r2SCAN meta-GGA predicts that Li2KInF6 (Fm-3m) has a density of 2.582 g/cm³, a mean distance to the nearest neighbour of 2.323 Å, a lattice constant a of 8.983 Å and a mean distance from the Li site to its 12 nearest neighbours of 3.181 Å. DFT (PBE) predicts that PtNiSi2 (Pmn21) has a density of 9.270 g/cm³, a mean distance to the nearest neighbour of 2.367 Å, a lattice constant a of 3.512 Å, a lattice constant b of 5.405 Å, a lattice constant c of 5.850 Å and a mean distance from the Pt site to its 10 nearest neighbours of 2.607 Å. DFT (PBEsol) gives ZrHf2NbN4 (Cmmm) a density of 11.02 g/cm³, a mean distance to the nearest neighbour of 2.236 Å, a lattice constant a of 6.326 Å, a lattice constant b of 8.969 Å, a lattice constant c of 3.173 Å and a mean distance from the Hf site to its 6 nearest neighbours of 2.241 Å. r2SCAN meta-GGA gives NaHgCl3 (Pm-3m) a density of 3.775 g/cm³, a mean distance to the nearest neighbour of 2.845 Å, a lattice constant a of 5.255 Å and a mean distance from the Na site to its 12 nearest neighbours of 3.716 Å. DFT (PBEsol) predicts that YAlN2 (P4/mmm) has a density of 5.004 g/cm³, a mean distance to the nearest neighbour of 2.277 Å, a lattice constant a of 3.239 Å, a lattice constant c of 4.553 Å and a mean distance from the Y site to its 6 nearest neighbours of 2.286 Å. PBE+D3(BJ) predicts that ZnAl2SiO6 (P-3m1) has a density of 3.926 g/cm³, a mean distance to the nearest neighbour of 1.812 Å, a lattice constant a of 2.912 Å, a lattice constant c of 14.02 Å and a mean distance from the Zn site to its 6 nearest neighbours of 2.072 Å. DFT (PBE) gives Hf2TiN3 (P-3m1) a density of 11.21 g/cm³, a mean distance to the nearest neighbour of 2.214 Å, a lattice constant a of 3.159 Å, a lattice constant c of 7.655 Å and a mean distance from the Ti site to its 6 nearest neighbours of 2.192 Å. rev-vdW-DF2 predicts that ordered Sc0.5Al0.5BN2 (P3m1) has a density of 3.580 g/cm³, a mean distance to the nearest neighbour of 1.725 Å, a lattice constant a of 2.843 Å, a lattice constant c of 9.915 Å and a mean distance from the Sc site to its 3 nearest neighbours of 1.971 Å. DFT (PBE) gives Co3HgC (Pm-3m) a density of 11.34 g/cm³, a mean distance to the nearest neighbour of 2.084 Å, a lattice constant a of 3.849 Å and a mean distance from the Co site to its 2 nearest neighbours of 1.924 Å. In experiments on ZnGa2Te4 (defect chalcopyrite or defect stannite), the density is 5.57 g/cm³ (298 K). DFT (PBE) gives ZnGa2Te4 (Ama2) a density of 5.375 g/cm³, a mean distance to the nearest neighbour of 2.652 Å, a lattice constant a of 8.588 Å, a lattice constant b of 8.560 Å and a lattice constant c of 12.02 Å. Experiment gives Fe3Si (D0_3, Fm-3m) a density of 7.25 g/cm³ (from lattice parameters). DFT (PBEsol) predicts that Fe3Si (Pm-3m) has a density of 7.332 g/cm³, a mean distance to the nearest neighbour of 2.502 Å, a lattice constant a of 3.538 Å and a mean distance from the Si site to its 12 nearest neighbours of 2.502 Å. In the lab, ScAlO3 (perovskite, Pnma) shows a density of 4.28 g/cm³. DFT (PBEsol) predicts that ScAlO3 (R3c) has a density of 4.062 g/cm³, a mean distance to the nearest neighbour of 1.917 Å, a lattice constant a of 5.073 Å, a lattice constant c of 13.20 Å and a mean distance from the Sc site to its 6 nearest neighbours of 2.120 Å. DFT (PBEsol) predicts that NaNiS2 (C2/c) has a density of 3.378 g/cm³, a mean distance to the nearest neighbour of 2.337 Å, a lattice constant a of 6.538 Å, a lattice constant b of 9.204 Å, a lattice constant c of 5.132 Å and a β of the conventional cell of 111.8 °. DFT (PBE) predicts that PtNiGe (P3m1) has a density of 12.33 g/cm³, a mean distance to the nearest neighbour of 2.421 Å, a lattice constant a of 4.023 Å, a lattice constant c of 6.273 Å and a mean distance from the Pt site to its first shell of neighbours of 2.840 Å. DFT (PBEsol) predicts that ordered SrZr0.5Hf0.5O3 (Amm2) has a density of 6.430 g/cm³, a mean distance to the nearest neighbour of 2.158 Å, a lattice constant a of 8.222 Å, a lattice constant b of 5.810 Å, a lattice constant c of 5.849 Å and a mean distance from the Hf site to its 4 nearest neighbours of 2.038 Å. When Al4C3 (R-3m) is measured, the density is 2.95 g/cm³ (D71) and a = 3.338, c = 25.117 Å (D7_1). DFT (PBEsol) gives rhombohedral Al4C3 a density of 2.973 g/cm³, a mean distance to the nearest neighbour of 1.966 Å, a lattice constant a of 3.339 Å, a lattice constant c of 24.99 Å and a mean distance from the Al site to its first shell of neighbours of 2.042 Å. DFT (PBEsol) predicts that Ga4Al2N3As3 (P3m1) has a density of 5.063 g/cm³, a mean distance to the nearest neighbour of 2.125 Å, a lattice constant a of 3.582 Å, a lattice constant c of 17.70 Å and a mean distance from the Ga site to its first shell of neighbours of 2.151 Å. DFT (PBE) gives PtIr2NiSi4 (Pm) a density of 10.89 g/cm³, a mean distance to the nearest neighbour of 2.397 Å, a lattice constant a of 5.368 Å, a lattice constant b of 3.525 Å, a lattice constant c of 6.047 Å and a β of the conventional cell of 90.43 °. DFT (PBEsol) gives MnFeCoNi9 (Amm2) a density of 9.082 g/cm³, a mean distance to the nearest neighbour of 2.445 Å, a lattice constant a of 3.488 Å, a lattice constant b of 4.939 Å, a lattice constant c of 14.81 Å and a mean distance from the Co site to its 12 nearest neighbours of 2.455 Å. DFT (PBEsol) predicts that Ba2ScNbO6 (P4/mmm) (P4/mmm-ordered, unlike-pair fraction 33%) has a density of 6.102 g/cm³ and a mean distance to the nearest neighbour of 2.164 Å. Experimentally, Bi (R-3m) has a density of 9747 kg/m³ (293 K). r2SCAN meta-GGA gives Bi (Im-3m) a density of 11.16 g/cm³, a mean distance to the nearest neighbour of 3.431 Å, a lattice constant a of 3.962 Å and a mean distance from the Bi site to its 8 nearest neighbours of 3.431 Å. Measurements on unstrained CdTe (zinc blende, F-43m) find a density of 5.8 g/cm³. r2SCAN meta-GGA predicts that zinc-blende CdTe (F-43m) (-1% uniaxial strain parallel to [001]) has a density of 5.663 g/cm³, a mean distance to the nearest neighbour of 2.838 Å, a shortest distance from Cd to its first shell of neighbours of 2.838 Å, a longest distance from Cd to its first shell of neighbours of 2.838 Å and a mean transverse strain of 0.407 %. PBE+D3(BJ) predicts that NbReS2Te2 (P-6m2) has a density of 7.862 g/cm³, a mean distance to the nearest neighbour of 2.595 Å, a lattice constant a of 3.373 Å, a lattice constant c of 12.83 Å and a mean distance from the Nb site to its 6 nearest neighbours of 2.778 Å. In the lab, Ni (Fm-3m) shows a density of 8.9 g/cm³ (fcc, 298 K). DFT (PBEsol) gives fcc Ni (remark: doubtful) a density of 9.351 g/cm³, a mean distance to the nearest neighbour of 2.452 Å and a mean distance from the Ni site to its 12 nearest neighbours of 2.452 Å.